Computed values

With r2SCAN, we obtain for Sr2B2O5 [P-1] a calculated density of 3.64 g/cm³, an energy above the lowest-energy combination of other phases of 12 meV atom⁻¹ and an atomization energy per atom of 6.37 eV atom⁻¹.

With r2SCAN, we obtain for Mn4GeS8 [F222] a largest atom-resolved magnetic moment of 3.44 μB, a saturation magnetisation μ_0M_s of 0.00 T and a ferromagnetic stabilization energy relative to the lowest competing magnetic order of -54 meV per magnetic atom.

Calculations on LaYbYHfSe6 [R3] with r2SCAN yield a volume per atom of 28.5 Å³/atom.

With r2SCAN, we obtain for the yttrium ruthenium silicide YRuSi2 [Cmcm] a modulus of rigidity (G) of 75 GPa and a tensile modulus of 190 GPa.

With r2SCAN, we obtain for a (210) slab of zirconium manganese germanide ZrMnGe [Pnma] a surface formation energy of 1.64 J m⁻².

Calculations on a (110) slab of Os-Hf-Sn compound Os2HfSn [Fm-3m] with r2SCAN+rVV10 yield a surface formation energy of 2.61 J m⁻².

Calculations on the silver copper iodide AgCu3I4 [Pmn21] with r2SCAN yield a formation energy from the elements of -0.21 eV atom⁻¹.

Calculations on BaAl2O(BO3)2 [Cmcm] with r2SCAN yield a net spin moment of 0.00 μ_B/atom.

With r2SCAN, we obtain for the cobalt iron nitride Co2FeN3 [Imm2] a bulk modulus K of 182 GPa.

Calculations on Ba2B3C15 [P63/mmc] with r2SCAN yield a volume per atom of 13.2 Å³/atom.

Calculations on a (11-22) slab of scandium titanium germanide Sc3Ti2Ge3 [P63/mcm] with PBEsol yield a surface formation energy of 1.77 J m⁻².

With r2SCAN+U, we obtain for Ba4Mn4MoO3(PO4)(P2O7)3 [P1] a modulus of rigidity (G) of 26 GPa and a tensile modulus of 69 GPa.

With r2SCAN, we obtain for the lutetium niobium oxide LuNb3O6 [P6322] a formation energy from the elements of -2.97 eV atom⁻¹.

With G0W0@HSE06, we obtain for Rh4Ir2In3SbS4 [P2] (start: HSE06) a min. E_g^dir (G0W0, HSE06 start) of 0.66 eV and a smallest vertical gap relative to the band gap E_g, both from HSE06-based G₀W₀ of 0.30 eV.

Calculations on the point defect Ne_i in wurtzite-derived BeSiN2 with the study of a defect (r2SCAN, against HSE06's band edges) yield a ΔE_f of the defect at midgap under optimal growth conditions for its formation of 6.91 eV and a formation energy of the interstitial with the Fermi level at midgap, referenced to the pure element of 6.91 eV.

Calculations on the (110) surface of MnNi3Al4 [P4/mmm] with r2SCAN yield a work function of 4.72 eV.

Calculations on the silver magnesium tin selenide Ag2MgSnSe4 [I-42m] with r2SCAN+rVV10 yield a formation energy from the elements of -0.55 eV atom⁻¹.

Calculations on the lithium iron oxide Li2FeO2 [Immm] (ion: Li, by: vacancy, directions: 1) with a learned potential (on structures that it relaxed and DFT didn't) yield a ML-potential V_Li hopping barrier E_mig for the easiest percolating pathway of 0.37 eV.

With r2SCAN, we obtain for the point defect Vac_N^0 in Ta29AsN50 [Cm] (N-rich growth conditions) a formation energy E_f of 1.27 eV.

Calculations on MgTi3C2N2 [R-3m] with r2SCAN yield a formation energy from the elements of -1.27 eV atom⁻¹.

Calculations on the (210) surface of CsTl3F4 [Pm] with r2SCAN+rVV10 yield a surface formation energy of 0.24 J m⁻².

With r2SCAN, we obtain for the calcium cerium titanium nitride CaCeTiN3 [C2/c] a calculated density of 4.87 g/cm³, an energy above the lowest-energy combination of other phases of 58 meV atom⁻¹ and an atomization energy per atom of 5.79 eV atom⁻¹.

With r2SCAN+rVV10, we obtain for the magnesium ruthenium osmium silicide MgRu2OsSi4 [P-1] a formation energy from the elements of -0.57 eV atom⁻¹.

Calculations on TlPF6 [R-3] with r2SCAN+rVV10 yield a bulk modulus K of 27 GPa.